{"compound": "AlCu", "space_group": "P-6m2", "measured": "AlCu (η, C2/m): density = 5.31 g/cm³", "method": "DFT-PBEsol", "a-axis lattice constant [angstrom]": 2.753, "c-axis lattice parameter [angstrom]": 4.039, "density [g/cm3]": 5.671, "avg. NN distance r_NN [angstrom]": 2.570, "shortest nearest-neighbor distance [angstrom]": 2.570}
{"compound": "TaMoS2Se2", "space_group": "R3m", "system": "Sb substituting for Se (next to 3 Mo), 1 in 8", "method": "PBE+D3(BJ)", "a-axis lattice constant [angstrom]": 3.309, "c-axis lattice parameter [angstrom]": 36.07, "average distance from the dopant site to its 3 nearest neighbors [angstrom]": 2.756, "ΔV_atom/V_atom [%]": 0.244}